According to the Boltzmann equation for a metal (r2SCAN, scaled by Ziman's formula, with PBEsol's spin-orbit correction), Y3As2Te (P-3m1) has a ρph(77 K) from Ziman's resistivity formula of 2.97 micro-ohm cm. At the the Boltzmann equation for a metal (r2SCAN, scaled by Ziman's formula, with PBEsol's spin-orbit correction) level, Ta2W (No. 139) shows a ρph(77 K) from Ziman's resistivity formula of 1.99 micro-ohm cm. According to the Boltzmann equation for a metal (r2SCAN, scaled by Ziman's formula, with PBEsol's spin-orbit correction), ScIr3B (Pm-3m) has a ρph(77 K) from Ziman's resistivity formula of 6.16 micro-ohm cm. At the the Boltzmann equation for a metal (r2SCAN, scaled by Ziman's formula, with PBEsol's spin-orbit correction) level, Zr2GeTe (No. 194) (spin-orbit: if heavy) shows a ρph(77 K) from Ziman's resistivity formula of 4.98 micro-ohm cm.